First-principles data

With transition-state theory on optB88-vdW//r2SCAN+rVV10, we obtain for the reaction HfCl4 → HfCl3* + Cl* at a full inhibitor layer of aniline (bound by aniline + OH* → C6H6N* + H2O; 4.2 per nm²), less one molecule per cell, on Cu2O(100) with 5.6 bridging OH per nm² (a model of copper's native oxide) (1.43 nm² cell, gas at 10 Pa) (remark: not checked against measurements; a lower path may exist; from a constrained structure, not a true saddle; the product can fall back, so it assumes a further step that takes 1 s; the top may be a constrained point on the way into the layer; with estimated vibrations) a log10 of the net turnover frequency in s⁻¹ at 150 °C, neglecting competing reactions of 4.1, a log10 of the net turnover frequency in s⁻¹ at 250 °C, neglecting competing reactions of 3.9 and a log10 of the net turnover frequency in s⁻¹ at 350 °C, neglecting competing reactions of 1.7.
With r2SCAN+rVV10, we obtain for a single Ti adatom on monolayer MoS2 (unreacted with the surface) (remark: this method missed its lab check) an atomic binding energy to the surface, referenced to the atom in vacuum (positive if bound) of 2.42 eV.
With r2SCAN on r2SCAN+rVV10 geometries, we obtain for intact adsorbed SiH2Cl2 on amorphous InGaZnO4 surface with OH at an areal density of 6.9 nm⁻² (coverage 0.86 per nm²) (remark: one small patch, and a learned potential made the glass; the surface is metastable, as it has a lower form; at best metastable, as a reacted form is lower) a vacuum level with the adsorbate relative to that of the adsorbate-free surface of 0.33 eV.
With BEEF-vdW on rev-vdW-DF2 geometries, we obtain for an ordered monolayer of the alkyne C8H6 (R-C≡CH → RCC* + ½ H2, R = phenyl) on clean W(110) (3.54 molecules per nm², 1 per cell) (remark: this kind of calculation missed its lab check; such changes were mostly too negative) a work function difference (coated minus uncoated) of -0.87 eV.
With r2SCAN+rVV10, we obtain for one Br atom on free-standing monolayer h-BN with a divacancy (remark: r2SCAN+rVV10 missed the one such barrier measured; bonds of the sheet break open) an energy at the translocation transition state referenced to the gas-phase atom of -2.92 eV, an energy relative to ½ Br2 (at the transition state for passing through) of -1.76 eV and an energy relative to an adatom on the pristine sheet (at the transition state for passing through) of -2.39 eV.
With DD-PBE0 on HSE06 geometries, we obtain for interstitial Fe in β-silicon nitride (charge -2, spin 1, about Cs symmetry, nucleus: Si with 4 N at 1.71 to 1.79 Å and 1 Fe at 2.35 Å, 2.35 Å from the atom with the most spin) a N↑ − N↓ in the atom's Voronoi cell of -0.016 electrons.
Calculations on the etch step *CuBr + *Br → CuBr2(g) (the Cu is an adatom, and takes Br from the terrace) on Cu(100) with 3.9 Br/nm² on the terrace (1.01 nm² cell) with r2SCAN+rVV10 (remark: not checked against measurements; the open-shell product is less sure) yield a maximum energy climb along the path through desorption, from any state to a later one of 3.91 eV.
Calculations on the gas-phase dissociative ionization e⁻ + TiPhCl3 → TiCl3 + Ph⁺ + 2 e⁻ with PBE0-D3(BJ)//ωB97X-D3(BJ) (remark: not checked against measurements) yield a 0 K thermochemical limit for the reaction of 10.82 eV.
With r2SCAN on HSE06 geometries, we obtain for a B dopant on a Mg site in magnesium oxide (MgO) (charge 0, spin 1/2, about C3v symmetry, nucleus: O with 6 Mg at 2.09 to 2.12 Å, 2.99 Å from the atom with the most spin) (remark: in a test radical the isotropic part was over 25% off the all-electron value) a ¹⁷O Fermi contact term of -8.77 MHz and an A_dip(¹⁷O) (A∥ = A_iso + 2A_dip) of -0.34 MHz.
Calculations on an In dopant on a Zr site in monoclinic zirconia [P2_1/c] (net spin 1 μB at charge 0 and 0 μB at charge -1) with DD-r2SCAN (remark: the same atoms are lower as another defect; such barriers missed their lab check, and real ones can be far lower) yield a classical electron trapping barrier from configuration-coordinate potential energy curves, defect charge 0 before capture of 1.82 eV.
Calculations on interstitial Li in zinc-blende Ge0.5Si0.5 (ordered model, charge +1, no free-carrier scattering, 1e20 defects/cm³) with r2SCAN + T-matrix and Boltzmann transport (remark: this method missed its lab check on dopants that give free carriers; the real, disordered material conducts heat much less well) yield a mean phonon relaxation rate due to defect scattering at 0.5 THz of 0.00078 ns⁻¹, a mean phonon relaxation rate due to defect scattering at 1 THz of 0.014 ns⁻¹, a mean phonon relaxation rate due to defect scattering at 1.5 THz of 0.087 ns⁻¹, a mean phonon relaxation rate due to defect scattering at 2 THz of 0.40 ns⁻¹, a mean phonon relaxation rate due to defect scattering at 3 THz of 10 ns⁻¹ and a mean phonon relaxation rate due to defect scattering at 4 THz of 23 ns⁻¹.
With r²SCAN, we obtain for an O atom (bonded to 2 Ga; to 3 Ga without the defect; 3.17 Å from the defect) at an O vacancy (charge 0; the missing O was bonded to 3 Ga; nearest metals Ga at 1.3 Å, Ga at 1.7 Å, Ga at 3.0 Å, Ga at 3.2 Å and Ga at 3.3 Å) in Ga2O3 in the amorphous phase (remark: not checked against measurements; a learned potential made the glass; includes a lasting rearrangement of the glass; with the core hole its sign may differ) an initial-state contribution to the O 1s binding energy shift from the average over O atoms in the defect-free film of 0.12 eV and a ΔE_B(O 1s, initial state) with respect to the same site in the defect-free cell of 0.13 eV.
With CCSD(T)//ωB97X-D3(BJ), we obtain for the gas-phase dissociation BCl3(OMe2) → BCl3 + Me2O (remark: not checked against measurements) a D_0 of 0.58 eV.
Calculations on Ti(OH)3-NHTi(OH)3(aq) (before any attack on the bond shown by the dash, its lowest tautomer has a proton moved) with ωB97M-V/SMD//B3LYP-D4 yield a Ti(central)–N(leaving) Wiberg index of 0.47, an IAO partial charge of the central Ti of 1.41 e, an IAO charge on the leaving N of -0.95 e, a HOMO eigenvalue of -11.114 eV and a lowest virtual orbital energy ε_L (possibly a diffuse state) of 0.473 eV.
With transition-state theory on r2SCAN+rVV10, we obtain for the reaction O-BCl2* + H2O → O-BCl(OH)* + HCl (co-reactant's ligand exchange; following O-H* + BCl3 → O-BCl2* + HCl; the grafted B is bonded to one O of the surface) on α-cristobalite SiO2(101) with 4.9 Q3 silanols (single Si-OH) per nm² (1.63 nm² cell) (remark: this method missed its lab check on barriers) a decadic logarithm of the rate per available site in 1/s, from the gas phase over the barrier, at 1 Torr and 400 °C of 4.7, a log10 of the rate constant in s⁻¹ from the adsorbed state at 100 °C of 8.2, a log10 of the rate constant in s⁻¹ from the adsorbed state at 200 °C of 9.1, a log10 of the rate constant in s⁻¹ from the adsorbed state at 300 °C of 9.6 and a log10 of the rate constant in s⁻¹ from the adsorbed state at 400 °C of 10.0.
With LAK on r2SCAN geometries, we obtain for an O atom (bonded to 2 Ga and 1 Zn; 3.09 Å from the defect) at an O vacancy holding one H (charge -1; as H on metal; the missing O was bonded to 1 Ga and 3 Zn; nearest metals Ga at 1.6 Å, Zn at 1.6 Å, Ga at 2.0 Å, Ga at 3.2 Å and Ga at 3.3 Å) in a-In–Ga–Zn–O with cation ratio In:Ga:Zn = 1:3:2 (remark: such values missed their lab check; a learned potential made the glass; it may ionize in a larger cell; metals trap two of the electrons, and in HSE06 such forms are almost never as stable as charge +1) a ¹⁷O NMR quadrupolar coupling parameter C_Q of 3.87 MHz.
With harmonic transition-state theory on r2SCAN+rVV10//rev-vdW-DF2, we obtain for the reaction Cu(CH3CH(CH2)CH3)* → Cu(CH3C(CH2)CH3)* + H* on Al-terminated θ-CuAl2(001) (remark: the same calculation in rev-vdW-DF2 missed its lab check on barriers; the barrier may be too low, as DFT didn't follow the whole path) a lg(k_fwd/s⁻¹) at 200 °C of 7.7, a lg(k_fwd/s⁻¹) at 300 °C of 8.6, a lg(k_fwd/s⁻¹) at 400 °C of 9.3 and a log₁₀(k_−1/s⁻¹), reverse step, per site with θ = 1 for each reacting adsorbate, T = 300 °C of 8.6.
Calculations on HF adsorbed on Al-terminated Al3Ta(110) with detailed balance with unit sticking on RPBE//rev-vdW-DF2 (remark: the same calculation in rev-vdW-DF2 missed its lab check on binding energies) yield a log10 k_des(200 °C) in s⁻¹ of 12.2, a log10 k_des(300 °C) in s⁻¹ of 12.4 and a log10 k_des(400 °C) in s⁻¹ of 12.5.
Calculations on the reaction Al(iPr-amd)I* → Al(iPr-amd)* + I* on Al/Co-terminated CoAl(110) (iPr-amd: N,N'-diisopropylacetamidinate) with RPBE//rev-vdW-DF2 (remark: this method puts whole depositions too far uphill; a bond is so stretched that an adsorbate may be little more than its pieces) yield a reaction energy with each species adsorbed separately of -0.02 eV.
With LAK + Boltzmann transport with a constant mean free path, we obtain for tetragonal La2Ni2In [P4/mbm] (r2SCAN structure) (remark: the same calculation in r2SCAN missed its lab check; the mean Hall coefficient's sign depends on the scattering that is assumed) a low-field Hall coefficient R_0 for H ∥ a at T = 295 K of 2.51 ×10⁻¹⁰ m³/C, a 295 K low-field ordinary Hall coefficient (B along c, electrons negative, holes positive) of 1.70 ×10⁻¹⁰ m³/C and a direction-averaged ordinary low-field Hall coefficient R_H at 295 K (negative for electrons) of 2.24 ×10⁻¹⁰ m³/C.
Calculations on polar orthorhombic (Pca21) Hf0.5Zr0.5O2 ((001) film at -2% biaxial strain, one quasi-random Hf16Zr16O64 cell) with HSE06 on r2SCAN+rVV10 geometries (remark: not checked against measurements) yield a computed band gap of 5.7 eV.
Calculations on oxygen vacancy (V_O) in the vicinity of the Al2O3/Al0.25Ga0.75N(0001) interface (4.7 Å into the amorphous Al2O3 from interface 2, the N face, (000-1), of Al0.25Ga0.75N against Al2O3, at a site bonded to 3 Al) with HSE06 (remark: one site in one model) yield a spin-only total magnetic moment of the supercell, charge state 0 of 0.00 Bohr magnetons and a minimum aluminum–aluminum separation across the vacancy in the 0 charge state of 2.85 Å.
Calculations on an isolated Co⁰–Ba⁰ atom pair (lowest electronic state found, positive if the Ba end is positive) with scalar-relativistic r2SCAN yield a μ(R = 0.3 Å) of 0.96 D, a μ(R = 0.35 Å) of 1.06 D, a μ(R = 0.4 Å) of -0.39 D, a μ(R = 0.45 Å) of -0.07 D, a μ(R = 0.5 Å) of 0.11 D and a μ(R = 0.6 Å) of -0.27 D.
Calculations on one impact of a neutral 25 eV Ar atom on Cl/Si(100)-(2×1) (two Cl per dimer, one on each atom) (incident along the normal, aimed at a point 0.1 Å from the middle of the widest gap between the top atoms, on a line that passes 1.90 Å from Si 1.2 Å below the top and 0.15 Å from Si 2.5 Å below the top, slab at 0 K, depths below the host's highest atom, negative above it) with r2SCAN molecular dynamics (remark: one trajectory, not a mean) yield a shortest projectile–atom distance in the 556 fs snapshot of 2.69 Å.
Calculations on the gas-phase dissociative electron attachment e⁻ + GeH3(NHMe) → GeH2(NHMe)⁻ + H with PBE0-D3(BJ)//ωB97X-D3(BJ) (remark: not checked against measurements) yield a 0 K thermochemical limit for the reaction of 1.87 eV.
With r2SCAN+rVV10, we obtain for In substitutional at the Se site of freestanding single-layer InSe (remark: the same atoms are lower as another defect; such values missed their lab check) a (+1/+2) double donor level above the valence band of -0.29 eV, a (+1/+2) double donor level below the conduction band of 2.36 eV, a (+2/+1) transition level referenced to vacuum of -6.56 eV, a (0/+1) donor level above the valence band of 0.43 eV, a (0/+1) donor level below the conduction band of 1.64 eV and a (+1/0) transition level referenced to vacuum of -5.84 eV.
Calculations on the solution equilibrium [Al(H2O)6]^3+ + C5H7O2^- <=> [Al(C5H7O2)(H2O)4]^2+ + 2 H2O with water as the solvent (ligand, in any protonation state: acetylacetonate) with DLPNO-CCSD(T)/CBS//B3LYP-D4 plus ωB97M-V/SMD solvation with no outer waters (remark: the same calculation in ωB97M-V/SMD missed its lab check; the method's mean absolute error on like measurements is 9.5 log units) yield a lg K for complex formation at 25 °C of 24.0.
With scalar-relativistic CCSD(T), we obtain for an isolated K⁰–Ca⁰ atom pair (lowest electronic state found, relative to the separate atoms) (remark: not checked against measurements) a V(r = 0.2 Å) of 7444.8 eV, a V(r = 0.25 Å) of 4806.1 eV, a V(r = 0.3 Å) of 3194.7 eV, a V(r = 0.35 Å) of 2190.7 eV, a V(r = 0.4 Å) of 1561.3 eV and a V(r = 0.45 Å) of 1148.7 eV.
Calculations on anatase TiO2 with 1 Ga for Ti and 1 interstitial H in 8 formula units (lowest arrangement found, stress-free, space group P1, the ideal anatase cell's axes a ≤ b) with r2SCAN+rVV10 (remark: not checked against measurements) yield a lattice parameter a of 3.767 Å, a unit-cell dimension b of 3.775 Å, a lattice parameter c of 9.583 Å, a volume per formula unit of 34.06 Å3 and a greatest deviation of any interaxial angle from 90° of 0.3 degrees.
Calculations on delta′-Ti2N [I41/amd] (r2SCAN structure) with PBEsol + Boltzmann transport with a constant mean free path (remark: the same calculation in r2SCAN missed its lab check; the mean Hall coefficient's sign depends on the scattering that is assumed) yield a low-field Hall coefficient R_0 for H ∥ a at T = 295 K of 1.04 ×10⁻¹⁰ m³/C, a 295 K low-field ordinary Hall coefficient (B along c, electrons negative, holes positive) of -0.682 ×10⁻¹⁰ m³/C and a direction-averaged ordinary low-field Hall coefficient R_H at 295 K (negative for electrons) of 0.463 ×10⁻¹⁰ m³/C.
Calculations on the polar dissociation of an isolated SiF3(NiPr2) molecule to SiF2(NiPr2)⁺ and F⁻ by electron impact with r2SCAN-D4//ωB97X-D3(BJ) (remark: not checked against measurements) yield a 0 K thermochemical limit for the reaction of 10.34 eV.
Calculations on the gas-phase oxidative-addition pathway from Ir(CH2CHCH2)(CO)2 + HCl to IrH(CH2CHCH2)Cl(CO)2 with transition-state theory with Eckart tunneling on ωB97M-V//ωB97X-D3(BJ) (remark: this method missed its lab check on rates; may be far slower at low pressure) yield a log10(k_∞/cm³ molecule⁻¹ s⁻¹) at 100 °C of -19.0, a log10(k_∞/cm³ molecule⁻¹ s⁻¹) at 200 °C of -17.8, a log10(k_∞/cm³ molecule⁻¹ s⁻¹) at 300 °C of -17.0 and a log10(k_∞/cm³ molecule⁻¹ s⁻¹) at 400 °C of -16.4.